Calculated properties

When a-In-Zn-O (In:Zn = 1:3) containing an O_i defect (at a site where it rests at charge 0 as a peroxide ion, with O bonded to Zn at 2.06 Å, Zn at 2.06 Å, In at 2.40 Å, and O bonded to Zn at 1.96 Å, Zn at 2.16 Å, Zn at 2.24 Å, Fermi level at the conduction band minimum, against ½O2) is calculated with DD-PBE0 (remark: a learned potential made the glass; not checked against measurements, and a related check on crystals missed; a single hole may be bound too weakly; one site in one model; a lower form of another sort isn't counted), the formation energy (charge -1) is 0.78 eV.
We ran rev-vdW-DF2 on CCHCH₂CHCCH₂CH₂CHO_ads on ruthenium (0001) (remark: this method missed its lab check) and found that its formation energy (against CH4(g), H2O(g) and H2(g)) is 6.47 eV.
When N on O's site in amorphous Ga-Zn oxide (Ga:Zn = 1:5) (at an O site originally bonded to Ga at 1.84 Å, Zn at 1.96 Å, Zn at 2.06 Å, Zn at 2.15 Å, Fermi level at the conduction band minimum, against ½N2 and ½O2) is calculated with r2SCAN meta-GGA (remark: a learned potential made the glass; not checked against measurements, and a related check on crystals missed; one site in one model), the formation energy (charge +1) is 5.91 eV and the formation energy (charge -1) is 3.49 eV.
When SiHF₂_ads on tungsten (110) is calculated with rev-vdW-DF2 (remark: this method missed its lab check), the formation energy (against HF(g), SiH4(g) and H2(g)) is -4.18 eV.
We ran HSE06 hybrid DFT on H_i near the a-Al₂O₃/a-InGa₃Zn₂O₈ interface (4.0 Å from interface 1 in a-InGa₃Zn₂O₈, bonded to 1 O for q = +1 and to 1 Ga + 1 Zn for q = -1, E_F at the VBM of a-InGa₃Zn₂O₈, relative to H₂ molecules) (remark: one site in one model; not checked against measurements) and found that its formation energy (charge +1) is -3.31 eV.
We ran optB88-vdW//rev-vdW-DF2 on c-C(CCH)CCHCHCH on NiSi(111) with mixed Ni/Si termination (remark: the same calculation in rev-vdW-DF2 missed its lab check) and found that its formation energy (against CH4(g) and H2(g)) is 7.72 eV.
We ran r2SCAN meta-GGA on self-trapped holes (a peroxide at charge +2) in amorphous In-Ga-Zn oxide (In:Ga:Zn = 10:1:1) (on atoms within a few Å of an O site at the top of the valence band, originally bonded to In at 2.04 Å, In at 2.06 Å, In at 2.11 Å, Fermi level at the conduction band minimum, against the perfect film) (remark: a learned potential made the glass; not checked against measurements, and a related check on crystals missed; a single hole may be bound too weakly; one site in one model; the holes would rather be in the valence band) and found that its formation energy (charge +1) is 1.09 eV.
We ran rev-vdW-DF2 on AlH(N(CH₃)₂) on Al₃Sc(111), mixed Al/Sc termination (remark: this method missed its lab check) and found that its formation energy (against Al(s), CH4(g), NH3(g) and H2(g)) is 0.62 eV.
When cyclo-CCH₂CH₂CCHCH₂CH₂CH adsorbed on Ir(211) is calculated with optB88-vdW//rev-vdW-DF2 (remark: the same calculation in rev-vdW-DF2 missed its lab check), the formation energy (against CH4(g) and H2(g)) is 5.78 eV.
When CH₃CH(C)OH_ads on cobalt (0001) is calculated with r2SCAN+rVV10//rev-vdW-DF2 (remark: the same calculation in rev-vdW-DF2 missed its lab check), the formation energy (against CH4(g), H2O(g) and H2(g)) is 3.26 eV.
We ran r2SCAN meta-GGA on interstitial O near the interface of SiO2 on Si(001) under 1.5% biaxial compression (0.1 Å into the Si from interface 1, bonded to 2 Si at charge 0, bonded to 2 Si at charge -2, Fermi level at the VBM of Si, against O2 molecules) (remark: one site in one model; not checked against measurements) and found that its formation energy (charge 0) is -4.07 eV and its formation energy (charge -2) is -0.16 eV.
When F_O in amorphous Ga-Zn oxide (Ga:Zn = 5:1) (at an O site with original Ga–O bond lengths of 1.85, 1.86 and 1.96 Å, E_F at the CBM, referenced to ½F₂ and ½O₂) is calculated with HISS (remark: a learned potential made the glass; not checked against measurements; one site in one model; may include the glass's own relaxation), the formation energy (charge +1) is 0.73 eV and the formation energy (charge -1) is 0.38 eV.
We ran HSE06 hybrid DFT on interstitial H near the interface of SiO2 on Si0.5Ge0.5(001) strained to Si (0.4 Å into the amorphous SiO2 from interface 1, bonded to 1 Si at charge +1, bonded to 1 Si at charge -1, Fermi level at the VBM of Si0.5Ge0.5, against H2 molecules) (remark: one site in one model; not checked against measurements) and found that its formation energy (charge +1) is -0.06 eV.
We ran rev-vdW-DF2 on TiCpCl2 adsorbed on Si-terminated C49-TiSi2(021) (axes a < c < b) (remark: this method missed its lab check; the surface itself rearranges) and found that its formation energy (against Ti(s), CH4(g), HCl(g) and H2(g)) is 0.20 eV.
We ran optB88-vdW//rev-vdW-DF2 on Ti(CH3CH(CH2)CH3)CpCl2 adsorbed on Al-terminated γ-TiAl(110) (remark: the same calculation in rev-vdW-DF2 missed its lab check) and found that its formation energy (against Ti(s), CH4(g), HCl(g) and H2(g)) is 3.39 eV.
When an O vacancy near the interface of orthorhombic Hf0.5Zr0.5O2(100) on amorphous SiO2 (3.0 Å into the orthorhombic Hf0.5Zr0.5O2 from interface 1, at a site bonded to 2 Hf + 2 Zr, Fermi level at the VBM of orthorhombic Hf0.5Zr0.5O2, against O2 molecules) is calculated with r2SCAN meta-GGA (remark: one site in one model; a nearby site is lower; a lower state of another sort isn't counted; not checked against measurements), the formation energy (charge +2) is -0.15 eV.
When F occupying the oxygen site in a-Ga₂O₃ (at an O site with original Ga–O bond lengths of 1.82, 1.91 and 1.95 Å, E_F at the CBM, referenced to ½F₂ and ½O₂) is calculated with DD-PBE0 (remark: a learned potential made the glass; not checked against measurements; one site in one model; the ion has left its site, so it's more like an interstitial near a neutral vacancy), the formation energy (charge -1) is 0.11 eV.
When H adatom on Rh(111) precovered with 6.0 I atoms per nm² (simulation cell of 1.01 nm² in the surface plane) is calculated with optB88-vdW//rev-vdW-DF2 (remark: the same calculation in rev-vdW-DF2 missed its lab check on clean surfaces), the formation energy (against H2(g)) is -0.25 eV and the change in adsorption energy from the clean surface (positive if weaker) is 0.21 eV.
We ran r2SCAN+rVV10//rev-vdW-DF2 on cyclo-CH₂CH₂CH₂CHCHCH adsorbed on Cu(111) (remark: the same calculation in rev-vdW-DF2 missed its lab check) and found that its formation energy (against CH4(g) and H2(g)) is 5.76 eV.
When Ta(CO)4 adsorbed on N-terminated ε-TaN(10-11) is calculated with optB88-vdW//rev-vdW-DF2 (remark: the same calculation in rev-vdW-DF2 missed its lab check), the formation energy (against Ta(s), CH4(g), H2O(g) and H2(g)) is 3.08 eV.
We ran HISS on interstitial F in amorphous InGaZnO4 (cooled at 3 K/ps) (at a site where it rests at charge -1 as a fluoride ion, with F bonded to In at 2.12 Å, In at 2.22 Å, Fermi level at the conduction band minimum, against ½F2) (remark: a learned potential made the glass; not checked against measurements; one site in one model) and found that its formation energy (charge -1) is -3.97 eV.
We ran DD-PBE0 on self-trapped holes (a peroxide at charge +2) in amorphous Ga-Zn oxide (Ga:Zn = 2:1) (on atoms within a few Å of an O site at the top of the valence band, originally bonded to Ga at 1.85 Å, Zn at 1.91 Å, Zn at 1.94 Å, Fermi level at the conduction band minimum, against the perfect film) (remark: a learned potential made the glass; not checked against measurements, and a related check on crystals missed; a single hole may be bound too weakly; one site in one model) and found that its formation energy (charge +1) is 3.87 eV.
We ran RPBE//rev-vdW-DF2 on SiClF on the Si-terminated PtSi(011) surface (axes b < a < c) (remark: the same calculation in rev-vdW-DF2 missed its lab check) and found that its formation energy (against HF(g), SiH4(g), HCl(g) and H2(g)) is -1.90 eV.
When SiClN(CH3)2 adsorbed on Si-terminated ZrSi2(021) (axes c < a < b) is calculated with r2SCAN+rVV10//rev-vdW-DF2 (remark: the same calculation in rev-vdW-DF2 missed its lab check), the formation energy (against CH4(g), NH3(g), SiH4(g), HCl(g) and H2(g)) is -0.31 eV.